Simulation summary

When C1 In5 N1 P3 [Cm] is calculated with vdW-DF-cx (remark: doubtful: it includes the strain energy of another functional's geometry), the formation energy per atom is 0.38 eV/atom. When Ba4 S7 Se1 Si2 [P1] is calculated with r2SCAN, the formation energy per atom is -1.88 eV/atom. We ran r²SCAN+SOC on Sc5Ru4In [P4/mmm] and found that its formation energy per atom is -0.63 eV/atom. We ran r²SCAN+SOC on Ba2 Bi2 Ge1 [C2/m] (remark: doubtful: it includes the strain energy of another functional's geometry) and found that its formation energy per atom is -0.80 eV/atom. When Co1 Hf1 Rh1 Sc1 [F-43m] is calculated with r2SCAN, the formation energy per atom is -0.70 eV/atom. We ran HSE06 on Ba3 O9 Ru2 Zr1 [P63/mmc] and found that its formation energy per atom is -2.33 eV/atom. We ran HSE06 on In1 N2 Sc1 [Pmc21] and found that its formation energy per atom is -0.87 eV/atom. We ran rVV10 on NbOBrI2 [C2] and found that its formation energy per atom is -1.53 eV/atom. When marcasite-type RuN2 is calculated with r²SCAN+SOC, the formation energy per atom is 0.26 eV/atom. When Co2 Hf1 P2 [P-3m1] is calculated with r2SCAN, the formation energy per atom is -0.87 eV/atom. We ran r²SCAN+D3(BJ) on β-Sr2SiO4 (remark: doubtful: it includes the strain energy of another functional's geometry) and found that its formation energy per atom is -3.36 eV/atom. When it is measured, the formation enthalpy is -2329 kJ/mol (monoclinic). We ran r2SCAN on Ta2Re3W2 [Cm] and found that its formation energy per atom is -0.15 eV/atom.